Calculated properties

Within r²SCAN, Ba<sub>2</sub>RuPbS<sub>6</sub> (barium ruthenium lead sulfide) [P4/mmm] is found to have a reflectance at 589 nm of 27.15 %, a refractive index at 589 nm of 1.771, an extinction coefficient at 589 nm of 1.430, a refractive index at 193 nm of 1.675 and an extinction coefficient at 193 nm of 1.525.
Within r²SCAN, Cu<sub>2</sub>GeP<sub>2</sub> [I-42d] is found to have a reflectance at 589 nm of 47.30 %, a refractive index at 589 nm of 5.074, an extinction coefficient at 589 nm of 1.273, a refractive index at 193 nm of 1.639 and an extinction coefficient at 193 nm of 2.397.
Within r²SCAN, intermetallic Ta<sub>2</sub>RuCo<sub>3</sub> [R-3m] is found to have a reflectance at 589 nm of 65.55 %, a refractive index at 589 nm of 2.926, an extinction coefficient at 589 nm of 4.308, a refractive index at 193 nm of 1.316 and an extinction coefficient at 193 nm of 2.420.
Within r²SCAN, CdZnTe<sub>2</sub> (cadmium zinc telluride) [Amm2] is found to have a reflectance at 589 nm of 35.48 %, a refractive index at 589 nm of 3.855, an extinction coefficient at 589 nm of 0.571, a refractive index at 193 nm of 1.367 and an extinction coefficient at 193 nm of 2.124.